Relaxed structures from a DFT study of C on N's site in BN (P63/mmc); at the measured lattice

They can include metastable forms, forms that only their symmetry keeps from distorting, and reference structures, such as a clean host or a free molecule. Many lattices were held, and may come from another functional. Learned potentials proposed many of the starting structures, and made any amorphous part.

A supercell with the defect (84 B, 1 C and 83 N atoms, charge +1), relaxed in r2SCAN:
168
Lattice="-8.764 6.5056 -6.661 -8.764 6.5056 6.661 8.764 6.5056 -6.661" pbc="T T T"
N 0.032 11.584 -11.648
B -1.184 12.338 -11.646
N -1.229 13.767 -11.649
B -3.745 9.382 -8.372
B -1.24 9.382 -8.371
N -4.996 10.107 -8.369
N -2.492 10.106 -8.389
N 0.012 10.107 -8.365
B -4.998 11.553 -8.366
B -2.492 11.553 -8.385
B 0.014 11.553 -8.361
N -3.745 12.276 -8.386
N -1.24 12.276 -8.381
B -3.746 13.722 -8.368
B -1.238 13.722 -8.365
N -4.997 14.444 -8.35
N -2.492 14.444 -8.371
B -6.25 9.384 -8.344
B 1.265 9.384 -8.34
B 3.768 9.384 -8.306
N 2.516 10.107 -8.326
N -6.249 12.276 -8.347
B -6.249 13.721 -8.337
B -4.997 15.89 -8.34
N -6.249 16.613 -8.321
N -6.243 5.074 -4.996
N -3.752 5.075 -5.003
N -1.259 5.075 -5.005
N 1.232 5.074 -5.003
N 3.721 5.078 -4.995
C 6.258 5.07 -4.984
B -7.48 5.802 -4.992
B -4.995 5.8 -5
B -2.506 5.8 -5.005
B -0.016 5.8 -5.004
B 2.469 5.802 -4.999
B 4.937 5.833 -4.99
N -7.499 7.247 -4.992
N -5.001 7.245 -5
N -2.506 7.245 -5.005
N -0.01 7.245 -5.005
N 2.488 7.247 -5
N 4.982 7.262 -4.993
B -8.742 7.984 -4.992
B -6.245 7.972 -4.997
B -3.752 7.97 -5.004
B -1.259 7.969 -5.006
B 1.233 7.972 -5.003
B 3.731 7.984 -4.997
B 6.259 7.969 -4.992
N -8.753 9.419 -4.994
N -6.252 9.414 -4.998
N -3.754 9.415 -5.005
N -1.256 9.414 -5.007
N 1.241 9.413 -5.004
N 3.742 9.419 -4.999
B -10.01 10.13 -4.995
B -7.5 10.138 -4.997
B -5.003 10.139 -5.002
B -2.505 10.137 -5.007
B -0.008 10.138 -5.006
B 2.489 10.138 -5.002
N -10.014 11.57 -4.996
N -7.504 11.578 -4.998
N -5.005 11.582 -5.003
N -2.505 11.583 -5.008
N -0.006 11.582 -5.007
B -8.758 12.288 -4.996
B -6.255 12.303 -5
B -3.757 12.307 -5.005
B -1.254 12.307 -5.008
N -8.756 13.73 -4.995
N -6.257 13.748 -5
N -3.756 13.751 -5.005
N -1.255 13.75 -5.007
B -10.008 14.436 -4.993
B -7.509 14.461 -4.997
B -5.006 14.472 -5.002
B -2.505 14.474 -5.006
N -10.007 15.881 -4.99
N -7.512 15.914 -4.995
N -5.006 15.917 -5.001
B -8.756 16.631 -4.99
B -6.251 16.641 -4.997
N 1.263 3.602 -1.669
B -6.248 5.047 -1.664
B 1.263 5.048 -1.668
N -7.5 5.77 -1.681
N 0.011 5.77 -1.651
B -7.5 7.215 -1.671
N -8.752 7.939 -1.684
N 1.263 7.939 -1.654
B -11.256 9.386 -1.695
B -8.752 9.384 -1.675
N -12.509 10.107 -1.689
N -10.004 10.107 -1.687
N -7.5 10.107 -1.655
B -15.012 11.553 -1.661
B -12.51 11.553 -1.686
B -10.003 11.553 -1.684
B -7.501 11.553 -1.656
N -13.761 12.276 -1.677
N -11.256 12.276 -1.692
N -8.752 12.276 -1.674
B -13.761 13.72 -1.684
B -11.256 13.721 -1.696
B -8.752 13.72 -1.681
N -15.013 14.444 -1.675
N -12.509 14.444 -1.701
N -10.004 14.444 -1.699
N -7.5 14.444 -1.671
B -2.492 2.88 -1.629
B 0.011 2.879 -1.649
N -3.744 3.601 -1.635
N -1.24 3.601 -1.637
B -3.745 5.047 -1.64
B -1.24 5.047 -1.641
N -4.996 5.77 -1.648
N -2.492 5.77 -1.634
B -4.996 7.215 -1.642
B -2.492 7.215 -1.63
B 0.011 7.214 -1.645
N -6.248 7.939 -1.65
N -3.744 7.938 -1.625
N -1.24 7.938 -1.627
B -6.249 9.384 -1.641
B -3.745 9.382 -1.614
B -1.24 9.382 -1.617
B 1.264 9.384 -1.646
N -4.996 10.107 -1.616
N -2.492 10.106 -1.599
N 0.011 10.107 -1.621
B -4.998 11.553 -1.619
B -2.492 11.552 -1.6
B 0.013 11.553 -1.624
N -6.248 12.276 -1.639
N -3.745 12.276 -1.599
N -1.24 12.276 -1.603
B -6.248 13.721 -1.649
B -3.745 13.722 -1.616
B -1.239 13.722 -1.619
N -4.996 14.444 -1.635
N -2.492 14.444 -1.613
N -2.505 2.898 1.667
B -3.765 3.624 1.664
N -6.271 5.072 1.658
N -3.761 5.064 1.663
B -7.52 5.798 1.656
B -5.017 5.782 1.661
B -2.506 5.777 1.665
N -7.518 7.243 1.656
N -5.019 7.225 1.661
N -2.506 7.225 1.666
B -3.768 7.93 1.665
B -8.769 7.967 1.655
B -6.267 7.956 1.659
N -11.269 9.412 1.655
N -8.769 9.412 1.656
N -6.264 9.409 1.66
N -3.768 9.375 1.668
B -2.506 10.049 1.673
B -12.518 10.136 1.658
B -10.021 10.136 1.655
B -7.524 10.135 1.658
B -5.019 10.125 1.665
N -7.501 5.77 5.017
B -7.501 7.215 5.008
N -8.752 7.939 5.022
